Calculated properties

- H<sub>2</sub> adsorbed on Al-terminated D023-ZrAl<sub>3</sub>(110): optB88-vdW//rev-vdW-DF2 (remark: the same calculation in rev-vdW-DF2 missed its lab check on binding energies) harmonic Gibbs free energy of adsorption at 10 Pa and 200 °C 0.62 eV, harmonic Gibbs free energy of adsorption at 10 Pa and 300 °C 0.75 eV, harmonic Gibbs free energy of adsorption at 10 Pa and 400 °C 0.88 eV